In2Sn3S7 in P21/m by DFT-r2SCAN -> shear modulus 24 GPa, Young's modulus 59 GPa
Cu2GeSe2S in Imm2 by r2SCAN+rVV10 -> shear modulus 30 GPa, Young's modulus 79 GPa
B2 AlPd by DFT-r2SCAN -> shear modulus 60 GPa, Young's modulus 161 GPa
SnCo2Er2 in Immm by DFT-r2SCAN -> shear modulus 41 GPa, Young's modulus 106 GPa
GaPt2Mg4Si in P-6m2 by r2SCAN+rVV10 -> shear modulus 66 GPa, Young's modulus 165 GPa
ZrPu6O12 in R-3 by DFT-r2SCAN -> shear modulus 68 GPa, Young's modulus 178 GPa
Ti5Ga2N3 in R-3m by DFT-r2SCAN -> shear modulus 122 GPa, Young's modulus 301 GPa
AlTcTi2 in Fm-3m by DFT-r2SCAN -> shear modulus 71 GPa, Young's modulus 188 GPa
La3SbI3 in I4132 by DFT-r2SCAN -> shear modulus 14 GPa, Young's modulus 35 GPa
Sc10C3Bi4 in I4/mmm by DFT-r2SCAN -> shear modulus 53 GPa, Young's modulus 132 GPa
Ir3Si in I4/mcm by DFT-PBEsol -> shear modulus 128 GPa, Young's modulus 341 GPa
bismuth arsenide (BiAs) in R3m by r2SCAN+rVV10 -> shear modulus 26 GPa, Young's modulus 66 GPa
Al16Ru7Sc6 in Fm-3m by DFT-PBEsol -> shear modulus 73 GPa, Young's modulus 187 GPa
In2YBa in P4/mmm by r2SCAN+rVV10 -> shear modulus 19 GPa, Young's modulus 50 GPa
Cu8PtB7C32N32 in P-42m by DFT-r2SCAN -> shear modulus 6 GPa, Young's modulus 19 GPa
In7CrV8O32 in C2/m by DFT-r2SCAN -> shear modulus 47 GPa, Young's modulus 121 GPa
Zr5InPb3 in P63/mcm by DFT-r2SCAN -> shear modulus 61 GPa, Young's modulus 153 GPa
WSi in P4/nmm by DFT-r2SCAN -> shear modulus 182 GPa, Young's modulus 442 GPa
SnInTe in R-3m by DFT-r2SCAN -> shear modulus 12 GPa, Young's modulus 30 GPa
Nb3P in P42/n by DFT-r2SCAN -> shear modulus 77 GPa, Young's modulus 205 GPa
copper germanide (Cu3Ge) in P63/mmc by DFT-r2SCAN -> shear modulus 51 GPa, Young's modulus 137 GPa
PdSrSi in P63/mmc by DFT-r2SCAN -> shear modulus 21 GPa, Young's modulus 57 GPa
dihafnium nitride (Hf2N) in P-3m1 by DFT-r2SCAN -> shear modulus 111 GPa, Young's modulus 279 GPa
Sm4BaSi3O12Se in P-6 by DFT-r2SCAN -> shear modulus 56 GPa, Young's modulus 145 GPa